Calculated properties

formula	system	method	remark	total electron-impact ionization cross section at 70 eV [Å²]	total electron-impact ionization cross section at 100 eV [Å²]	total electron-impact ionization cross section at 200 eV [Å²]	total electron-impact ionization cross section at 500 eV [Å²]	total electron-impact ionization cross section at 1000 eV [Å²]
gaseous IrI4	name: iridium tetraiodide	binary-encounter-Bethe (BEB) theory on Hartree-Fock orbitals with an ωB97M-V threshold	not checked against measurements; its ionization threshold is unsure; Hartree-Fock's electronic state may differ from DFT's	24.2	22.4	16.7	9.35	5.56
gaseous GeBr2	name: dibromogermylene	binary-encounter-Bethe (BEB) theory on Hartree-Fock orbitals with an ωB97M-V threshold	not checked against measurements	11.4	10.5	7.73	4.27	2.52
gaseous SiCl2(OEt)	name: dichloro(ethoxo)silicon	binary-encounter-Bethe (BEB) theory on Hartree-Fock orbitals with an ωB97M-V threshold	not checked against measurements	15.0	14.7	11.7	6.84	4.14
gaseous CI	name: iodomethylidyne radical	binary-encounter-Bethe (BEB) theory on Hartree-Fock orbitals with an ωB97M-V threshold	not checked against measurements	6.89	6.40	4.75	2.64	1.57
gaseous TiCl3(NMe2)	name: trichloro(dimethylamido)titanium	binary-encounter-Bethe (BEB) theory on Hartree-Fock orbitals with an ωB97M-V threshold	not checked against measurements; Hartree-Fock's electronic state may differ from DFT's	19.1	18.6	14.8	8.71	5.28
gaseous MoO2(OMe)	name: methoxodioxomolybdenum	binary-encounter-Bethe (BEB) theory on Hartree-Fock orbitals with an ωB97M-V threshold	not checked against measurements; Hartree-Fock's electronic state may differ from DFT's	10.2	10.4	8.92	5.57	3.46
gaseous Te(NH2)	name: amidotellurium	binary-encounter-Bethe (BEB) theory on Hartree-Fock orbitals with an ωB97M-V threshold	not checked against measurements	7.89	7.31	5.44	3.04	1.81
gaseous PH(iPr)	name: hydrido(isopropyl)phosphorus	binary-encounter-Bethe (BEB) theory on Hartree-Fock orbitals with an ωB97M-V threshold	not checked against measurements	12.1	11.5	8.90	5.10	3.06
gaseous Al(acac)3	name: tris(acetylacetonato)aluminium	binary-encounter-Bethe (BEB) theory on Hartree-Fock orbitals with an ωB97M-V threshold	not checked against measurements	44.1	43.9	35.9	21.6	13.2
gaseous RhBr4	name: rhodium tetrabromide	binary-encounter-Bethe (BEB) theory on Hartree-Fock orbitals with an ωB97M-V threshold	not checked against measurements; its ionization threshold is unsure; Hartree-Fock's electronic state may differ from DFT's	18.7	17.9	13.9	8.01	4.82
gaseous IrCl(NH2)	name: amidochloroiridium	binary-encounter-Bethe (BEB) theory on Hartree-Fock orbitals with an ωB97M-V threshold	not checked against measurements; Hartree-Fock's electronic state may differ from DFT's; a ground state's spin is unsure	11.5	11.2	8.99	5.33	3.24
gaseous InH(OH)	name: hydrido(hydroxo)indium	binary-encounter-Bethe (BEB) theory on Hartree-Fock orbitals with an ωB97M-V threshold	not checked against measurements	6.28	6.26	5.27	3.32	2.08
gaseous Si(NH2)(NMe2)	name: amido(dimethylamido)silicon	binary-encounter-Bethe (BEB) theory on Hartree-Fock orbitals with an ωB97M-V threshold	not checked against measurements	13.5	13.0	10.2	5.94	3.59
gaseous SiMe3(acac)	name: (acetylacetonato)trimethylsilane	binary-encounter-Bethe (BEB) theory on Hartree-Fock orbitals with an ωB97M-V threshold	not checked against measurements	24.5	24.2	19.6	11.6	7.08
gaseous SiMe(OEt)3	name: triethoxy(methyl)silane	binary-encounter-Bethe (BEB) theory on Hartree-Fock orbitals with an ωB97M-V threshold	not checked against measurements	25.0	24.9	20.3	12.2	7.43
gaseous TaF3	name: tantalum trifluoride	binary-encounter-Bethe (BEB) theory on Hartree-Fock orbitals with an ωB97M-V threshold	not checked against measurements; Hartree-Fock's electronic state may differ from DFT's	6.61	6.88	6.12	3.98	2.52
gaseous GaMe2(hfac)	name: (hexafluoroacetylacetonato)dimethylgallium	binary-encounter-Bethe (BEB) theory on Hartree-Fock orbitals with an ωB97M-V threshold	not checked against measurements	21.7	22.8	20.2	13.1	8.28
gaseous SiF3(dmp)	name: (3-dimethylaminopropyl)trifluorosilane	binary-encounter-Bethe (BEB) theory on Hartree-Fock orbitals with an ωB97M-V threshold	not checked against measurements	18.4	18.8	15.9	9.78	6.05
gaseous MgH(OiPr)	name: hydrido(isopropoxo)magnesium	binary-encounter-Bethe (BEB) theory on Hartree-Fock orbitals with an ωB97M-V threshold	not checked against measurements	13.2	12.8	10.1	5.86	3.54
gaseous HfH(iPr)3	name: hydridotriisopropylhafnium	binary-encounter-Bethe (BEB) theory on Hartree-Fock orbitals with an ωB97M-V threshold	not checked against measurements; Hartree-Fock's electronic state may differ from DFT's	30.0	29.0	22.7	13.2	7.97
gaseous RhBr(CO)2	name: bromodicarbonylrhodium	binary-encounter-Bethe (BEB) theory on Hartree-Fock orbitals with an ωB97M-V threshold	not checked against measurements; Hartree-Fock's electronic state may differ from DFT's	13.5	13.5	11.1	6.78	4.18
gaseous Ru(allyl)Br	name: (allyl)bromoruthenium	binary-encounter-Bethe (BEB) theory on Hartree-Fock orbitals with an ωB97M-V threshold	not checked against measurements; Hartree-Fock's electronic state may differ from DFT's	16.2	15.7	12.4	7.28	4.41
gaseous SnCl2(AsH3)	name: (arsine)dichlorotin	binary-encounter-Bethe (BEB) theory on Hartree-Fock orbitals with an ωB97M-V threshold	not checked against measurements	15.3	14.3	10.6	5.93	3.51
gaseous SnCl2(OH2)	name: aquadichlorotin	binary-encounter-Bethe (BEB) theory on Hartree-Fock orbitals with an ωB97M-V threshold	not checked against measurements	12.3	11.7	9.03	5.18	3.11
gaseous Ga(OEt)3	name: triethoxogallium	binary-encounter-Bethe (BEB) theory on Hartree-Fock orbitals with an ωB97M-V threshold	not checked against measurements	22.6	22.6	18.8	11.5	7.13
gaseous InMe2(StBu)	name: (tert-butanethiolato)dimethylindium	binary-encounter-Bethe (BEB) theory on Hartree-Fock orbitals with an ωB97M-V threshold	not checked against measurements	24.4	23.6	18.6	10.9	6.65
gaseous Y(SMe)3	name: tris(methanethiolato)yttrium	binary-encounter-Bethe (BEB) theory on Hartree-Fock orbitals with an ωB97M-V threshold	not checked against measurements; Hartree-Fock's electronic state may differ from DFT's	24.2	22.8	17.4	9.89	5.92
gaseous P(SiH3)2	name: bis(silyl)phosphorus	binary-encounter-Bethe (BEB) theory on Hartree-Fock orbitals with an ωB97M-V threshold	not checked against measurements	12.5	11.5	8.40	4.61	2.72
gaseous AlCl(NHMe)	name: chloro(methylamido)aluminium	binary-encounter-Bethe (BEB) theory on Hartree-Fock orbitals with an ωB97M-V threshold	not checked against measurements	11.3	10.8	8.33	4.78	2.87
gaseous La(SiH3)Cl2	name: dichloro(silyl)lanthanum	binary-encounter-Bethe (BEB) theory on Hartree-Fock orbitals with an ωB97M-V threshold	not checked against measurements; Hartree-Fock's electronic state may differ from DFT's	16.3	15.3	11.5	6.46	3.85
gaseous NiH(dmap)	name: (1-dimethylamino-2-propoxo)hydridonickel	binary-encounter-Bethe (BEB) theory on Hartree-Fock orbitals with an ωB97M-V threshold	not checked against measurements; its ionization threshold is unsure; Hartree-Fock's electronic state may differ from DFT's	18.2	18.4	15.5	9.64	6.00
gaseous In(O)H	name: hydridooxoindium	binary-encounter-Bethe (BEB) theory on Hartree-Fock orbitals with an ωB97M-V threshold	not checked against measurements	6.73	6.68	5.60	3.50	2.19